Simulation summary

Task: estimate the LAK on r2SCAN geometries result for H-substituted ZnO (P63mc, O-site dopant fraction 6.25%, dopant concentration 2.6×10²¹ cm⁻³) (periodic doping, neutral charge state, lattice vectors held at pristine r2SCAN values, 3m symmetry at the dopant, SOC off) (remark: the same calculation in HSE06 missed its lab check; another form is close in energy, and other methods may prefer it).
Answer: computed ΔE_g (undoped host, same electron density, jellium background) -0.026 eV, absorption-edge upshift ΔE (undoped host + jellium, same electron concentration n) 1.948 eV, m*_opt (undoped host + jellium, same electron concentration) 0.579 m_e and unscreened ω_p of the jellium-compensated pristine host at equal electron concentration 2.51 eV

Task: estimate the HISS result for a peroxide defect (q = +2) formed by hole self-trapping in amorphous In-Zn oxide with In:Zn = 1:5 (on atoms within a few Å of an O site at the top of the valence band, originally bonded to Zn at 1.90 Å, Zn at 1.98 Å, Zn at 1.98 Å, Zn at 2.18 Å, Zn at 2.29 Å, Fermi level at the conduction band minimum, against the perfect film) (remark: a learned potential made the glass; not checked against measurements, and a related check on crystals missed; one site in one model).
Answer: formation energy in charge state +2 3.63 eV

Task: estimate the r2SCAN+rVV10 result for a substrate-free film of 26 cation planes cut parallel to (210) from a halite-type MgO crystal (Fm-3m) (clean surface) (remark: the same calculation in HSE06 missed its lab check; the k-mesh can miss a band edge).
Answer: ionization energy from the bulk VBM averaged over both surfaces 5.63 eV

Task: estimate the LAK with a full core hole on r2SCAN geometries result for an O atom (neighbours Zn at 1.92 Å (which has 3 O), Zn at 2.05 Å (4 O), Zn at 2.06 Å (4 O), In at 2.18 Å (5 O); 2.78 Å from the defect) at an O vacancy (charge +2; the missing O was bonded to 4 Zn; nearest metals Zn at 2.4 Å, Zn at 2.5 Å, Zn at 2.5 Å, Zn at 2.6 Å and Zn at 2.8 Å) in amorphous In-Zn oxide (In:Zn = 1:3) (1 eV broadening, energy scale calibrated to ZnO's measured peak) (remark: not checked against measurements; a learned potential made the glass).
Answer: O K-edge absorption cross section at the 1st of 4 peaks 1.02 Mb, O K-edge absorption cross section at the 2nd of 4 peaks 0.50 Mb, O K-edge XANES peak cross-section (peak 3 of 4) 0.49 Mb and σ_peak (O K-edge, peak 4 of 4) 0.47 Mb

Q: What does CCSD(T)//ωB97X-D3(BJ) give for the gas-phase dissociation SiH2=NH → SiH2 + NH (parent molecule: silanimine) (remark: not checked against measurements)?
A: The bond strength (BDE, 0 K) is 4.63 eV.

Q: What does r2SCAN+rVV10 give for a parallel bilayer of MoS2 with its upper layer shifted 5/12 of the cell's long diagonal from AbA AbA stacking (at +2% biaxial strain, sites lettered from the bottom, anions in capitals, AbA BcB is at 1/3) (remark: not checked against measurements)?
A: The ΔE_tot w.r.t. AbA BcB stacking is 8.95 meV per unit cell, the spacing of the atomic planes bounding the van der Waals gap is 3.139 Å and the electrostatic potential difference (vacuum above minus vacuum below) is -38.9 mV.

Q: What does rev-vdW-DF2 give for the reaction Al(CH3)(Cp)* → Al(CH3)* + (Cp)* on Al/Co-terminated CoAl(110)?
A: The transition-state Al–C bond length for the bond being broken is 3.11 Å, the imaginary frequency of the transition state (magnitude, rigid slab) is 110 1/cm, the net Bader charge on the adsorbate in the activated complex is -0.05 e and the ΔZPE‡ (forward) is -0.02 eV.

Q: What does LDA give for barium-doped tetragonal ZrO₂ (space group P42/nmc) with Ba on 3.12% of its cation sites and compensating vacancies on 1.56% of its O sites (coherent with the (001) plane of the polar phase at -2% biaxial strain, in its own most stable orientation, one SQS supercell (Zr₃₁BaO₆₃)) (remark: not checked against measurements)?
A: The direction-averaged optical permittivity is 5.54.

Task: estimate the rev-vdW-DF2 result for N2H4 adsorbed on Ru(0001) precovered with 1.9 acac per nm² (1.59 nm² cell, acac: acetylacetonate).
Answer: net Bader charge of the adsorbate 0.33 e, adsorption-induced work function shift Δφ -0.50 eV and highest harmonic vibrational frequency of the adsorbate 3345 1/cm

Task: estimate the HSE06 on r2SCAN geometries result for a Ga atom (bonded to 4 O; 3.42 Å from the defect) at interstitial H (charge +1; as a hydroxyl; nearest metals In at 2.5 Å, Zn at 2.5 Å, Zn at 2.7 Å, Zn at 2.7 Å and In at 2.7 Å) in a-InGaZnO₄ (cooling rate 270 K/ps) (remark: such values missed their lab check; a learned potential made the glass).
Answer: ⁷¹Ga quadrupole coupling constant (C_Q) 15.9 MHz

Q: What does LAK + Boltzmann transport with a constant mean free path give for AlB2-type BaGa₂ (r2SCAN-optimized geometry) (remark: the same calculation in r2SCAN missed its lab check; the mean Hall coefficient's sign depends on the scattering that is assumed; so anisotropic that a polycrystal's value can lie far from the mean)?
A: The low-field ordinary Hall constant at 295 K for a field applied along the a direction (positive if hole-like) is -16.0 ×10⁻¹⁰ m³/C, the ordinary Hall resistivity per unit field ρ_H/B at 295 K for weak B along c (negative for electron-like conduction) is 8.63 ×10⁻¹⁰ m³/C and the direction-averaged ordinary low-field Hall coefficient R_H at 295 K (negative for electrons) is -7.81 ×10⁻¹⁰ m³/C.

Q: What does r2SCAN+rVV10 give for the reaction F(g) → F(surface) on initially bare Cu(111), after adsorbing 9.1 F per nm² (0.66 nm² cell) (remark: this method missed its lab check)?
A: The integral reaction energy at this coverage, averaged from zero coverage is -3.96 eV.

Q: What does r2SCAN+rVV10//rev-vdW-DF2 give for the reaction Mo((CH3)3CN)* → Mo(CH3C(CH2)(CH3)N)* + H* on Mo/Si-terminated tetragonal MoSi2(110) (remark: this method puts whole depositions too far uphill)?
A: The reaction energy for separately adsorbed reactants and products is 0.24 eV.

Task: estimate the unimolecular rate theory on ωB97M(2)//PBE0-D3(BJ) result for gaseous MoOI3 (10 Pa in 100 Pa N₂) (remark: the same calculation in ωB97M-V missed its lab check on main-group rates).
Answer: log10 of the upper limit to the total single-step unimolecular decomposition rate in s⁻¹ at 100 °C -14.5, log10 of the upper limit to the total single-step unimolecular decomposition rate in s⁻¹ at 200 °C -8.7, log10 of the upper limit to the total single-step unimolecular decomposition rate in s⁻¹ at 300 °C -5.0, log10 of the upper limit to the total single-step unimolecular decomposition rate in s⁻¹ at 400 °C -2.5 and temperature where the upper bound to the summed rate of one-step unimolecular decomposition pathways equals 0.01 s⁻¹ 425 °C

Q: What does PBEsol give for Ruddlesden-Popper Sr3Ti2O7 with 2 K for Sr and 2 Ta for Ti in 2 formula units (lowest arrangement found, stress-free, space group C2, the ideal Ruddlesden-Popper cell's axes a ≤ b) (remark: not checked against measurements; includes local shifts around the defects)?
A: The mean Ti polar displacement along the a axis is 0.000 Å, the average Ti polar off-centering along b is 0.000 Å and the average polar shift of Ti in the c direction is 0.116 Å.

Task: estimate the r2SCAN result for an O atom (bonded to 1 In and 3 Zn; 3.36 Å from the defect) at interstitial H (charge -1; as H on metal; nearest metals Zn at 1.6 Å, Zn at 1.8 Å, Zn at 2.3 Å, Zn at 3.1 Å and In at 3.3 Å) in indium zinc oxide (amorphous, 1 In per 2 Zn) (remark: not checked against measurements; a learned potential made the glass; usually not the lowest form at this charge; includes a lasting rearrangement of the glass; without the cell's charged background, about 0.2 eV higher per unit of positive charge; with the core hole its sign may differ).
Answer: initial-state oxygen 1s core-electron binding energy minus its mean value in the film without defects -0.06 eV and O 1s binding energy shift in the initial-state approximation, relative to the same atom without the defect -0.08 eV

Task: estimate the LC-ωPBE-D3(BJ)/SMD//B3LYP-D4 result for the aqueous cleavage of the Si-O bond of Si(OH)2F-OSiH3 (a cluster model of SiO2) by water (helped by NH4⁺) (3 added explicit waters, c(etchant) = 1 mol/L, along the associative path) (remark: this method missed its lab check).
Answer: Gibbs free energy barrier at 25 °C (largest rise from the reactants or any preceding minimum) 59.8 kJ mol⁻¹ and log10 of the Eyring rate constant per bond (s⁻¹) at 25 °C and 1 M etchant 2.3

Q: What does r2SCAN give for Pt migration by the interstitial mechanism in zinc-blende SiGe (F-43m) (an ordered alloy, path: the lowest for long-range travel, charge 0) (remark: not checked against measurements)?
A: The lowest principal value of the elastic dipole difference, saddle point minus orientation-averaged ground state (positive = expansive) is -5.2 eV, the ΔP_2 (ΔP_1 ≤ ΔP_2 ≤ ΔP_3), principal values of the saddle-point elastic dipole minus the orientation-averaged ground-state dipole, positive = expansive is -4.9 eV and the max. principal value of the migration dipole tensor, transition state minus orientational average of the ground state (> 0 for expansion) is 3.4 eV.

Q: What does CCSD(T)//ωB97X-D3(BJ) give for the gas-phase dissociative electron attachment e⁻ + MoCl2I → MoCl2⁻ + I (remark: not checked against measurements)?
A: The reaction threshold energy from thermochemistry at 0 K is 0.16 eV.

Task: estimate the PBEsol ΔSCF on r2SCAN+rVV10 geometries result for a B atom (in BCl2; bonded to 2 Cl, and to O of the surface) of reacted BCl3 (split into BCl2 (on O) and Cl (on Al)) on amorphous Al₂O₃ with a surface fluorine density of 7.2 nm⁻² (coverage = 0.90/nm2) (remark: its lab check passed, but had no case like this; one small patch, and a learned potential made the glass; the surface is metastable, as it has a lower form; other products may be lower).
Answer: B 1s XPS peak position on a binding-energy scale zeroed at the adsorbate-free surface's vacuum level and calibrated with one measured line 199.18 eV

Task: estimate the r2SCAN result for titanium disilicide (Fddd) (C54-type structure, setting with b < a < c, sheared along [010] on the (001) plane, remaining stresses relaxed to zero).
Answer: strain along the plane normal under 1.4% shear 0.0 %, strain along the plane normal under 3.5% shear 0.0 %, strain along the plane normal under 7% shear 0.1 %, strain along the plane normal under 10.5% shear 0.3 %, strain along the plane normal under 14% shear 0.6 % and strain along the plane normal under 17.5% shear 1.0 %

Task: estimate the r2SCAN+rVV10 result for the reaction HfCp2Me2 → Hf(C5H5)2Me* + Me* (HfCp2Me2 = bis(cyclopentadienyl)dimethylhafnium) at a full inhibitor layer of pyridine (bound by pyridine → C5H4N* + ½ H2; 4.7 per nm²), less one molecule per cell, on clean W(110) (surface cell area 1.48 nm²) (remark: not checked against measurements; a product has no bond to the surface, and might desorb).
Answer: reaction energy to the adsorbed products, relative to the separated reactants 0.06 eV

Task: estimate the r2SCAN result for tantalum (Im3̄m) (under equibiaxial tensile strain in the (111) plane, relaxed along the normal) (remark: not checked against measurements; approximate; only a few wavevectors were tested).
Answer: critical true stress σ_c (phonon instability occurs first) 13.5 GPa and in-plane equibiaxial strain ΔL/L_0 at which the lattice first becomes unstable 6.5 %

Task: estimate the r2SCAN+rVV10 result for HfO₂:Ni (Pca2₁, 6.25% cation-site substitution, 3.12% of O sites vacant for charge balance) (zero pressure, single Hf₃₀Ni₂O₆₂ SQS realization, uniform (no nucleation or domain walls) switching through the tetragonal phase) (remark: not checked against measurements; the tetragonal structure is distorted).
Answer: energy barrier for polarization reversal 62.4 meV per formula unit, ΔE(reversed − initial), same dopant site occupancy 7.8 meV per formula unit and half of the polarisation reversal 2P_s along the c-axis 46.1 μC cm⁻²